PtCuSn6 (R-3), on the lattice of PtAgSn6 by DFT (LDA) -> calculated band gap 0.00 eV
S$_{2}$Sc$_{3}$Se$_{2}$ (C2/m, No. 12) by DFT (LDA) -> calculated band gap 0.00 eV
Co$_{6}$Nb$_{6}$Ta (R$\bar{3}$m, No. 166), -0.75% biaxial strain in the (10-10) plane by DFT-PBEsol -> calculated band gap 0.00 eV
C$_{6}$Cl$_{2}$N$_{4}$S$_{2}$ (P2$_{1}$/c, No. 14), at 6 GPa by r²SCAN+D3(BJ)-ATM -> calculated band gap 0.63 eV